Computed values

- filled skutterudite Os4ThAs12: HSE06 hybrid DFT calculated least direct gap 1.14 eV
- TaCaO2N (Pmc21, no. 26): DFT (PBE) magnetic moment 0.0 μB per atom
- IrSeI (C2/m, no. 12): r2SCAN+D4 calculated least direct gap 1.05 eV
- c-Zr3N4 (I-43d): DFT (PBE) magnetic moment 0.0 μB per atom
- CrFe2O3F3 (R-3, no. 148): r2SCAN+U formation energy -2.2 eV per atom
- Ir2Mo (Immm, no. 71): r2SCAN meta-GGA volume 15 Å³ per atom
- B2 CsBr: rev-vdW-DF2 density 4.53 g/cm³; vs lab value: density 4.44 g/cm³ (Tl-activated scintillator)
- Co4TaTiGe2 (P4/mmm, no. 123): r2SCAN meta-GGA density 10.01 g/cm³, energy above competing phases 65 meV/atom, cohesive energy 5.28 eV/atom, states at Fermi level 0.17 per eV per atom
- W2CCl2 (R-3m, no. 166): HSE06 hybrid DFT calculated least direct gap 1.12 eV
- Na2MnTeO6 (P-31c): r2SCAN+U largest atomic moment 2.62 μB, magnetisation 0.00 T, lead of parallel spins over the best other order -1 meV per magnetic atom
- Mn4Li2Se5 (I-4, no. 82): r2SCAN+rVV10 density 4.16 g/cm³, energy above competing phases 47 meV/atom, cohesive energy 3.80 eV/atom
- VTiLa2O6 (P21/c, no. 14): r2SCAN+U largest atomic moment 2.04 μB, magnetisation 0.00 T, lead of parallel spins over the best other order -18 meV per magnetic atom
- Mn2KSb2 (I4/mmm, no. 139): r2SCAN meta-GGA density 4.83 g/cm³, cohesive energy 2.90 eV/atom, states at Fermi level 0.231 per eV per atom
- rock-salt YSe: DFT (PBE) formation energy -1.8 eV per atom
- GaYBa2O5 (Imma, no. 74): r2SCAN meta-GGA volume 17 Å³ per atom
- CsRuNb2Te6 (P-1): the learned potential PET-MAD, at its own relaxed structure and not DFT's volume, as a learned potential alone relaxes it 36.30 Å³ per atom, formation energy, as a learned potential alone relaxes it -0.595 eV per atom, energy above rivals, as a learned potential alone relaxes it 70 meV per atom
- CsMnGaF6 (Imma): r2SCAN+U largest altermagnetic splitting 0.05 eV, mean altermagnetic splitting 0.011 eV, lead of the best altermagnetic order over the best other 0.2 meV per magnetic atom
- Sn6Mn6Mg (P6/mmm, no. 191): r2SCAN meta-GGA volume 20 Å³ per atom
- PbNi4LuB (F-43m, no. 216): r2SCAN meta-GGA magnetic moment 0.0 μB per atom
- Pb2CsBrF4 (P4/mmm, no. 123): r2SCAN+rVV10 formation energy -2.4 eV per atom
- YRbTe2 (R-3m, no. 166): HSE06 hybrid DFT magnetic moment 0.0 μB per atom
- AlTi6Ge (P4/mmm, no. 123): r2SCAN meta-GGA density 4.95 g/cm³, energy above competing phases 67 meV/atom, cohesive energy 4.78 eV/atom, states at Fermi level 0.83 per eV per atom
- MgNaAs (P4/nmm, no. 129): r2SCAN+rVV10 magnetic moment 0.0 μB per atom
- MnCa2Ge2 (Cmcm, no. 63): r2SCAN meta-GGA formation energy -0.7 eV per atom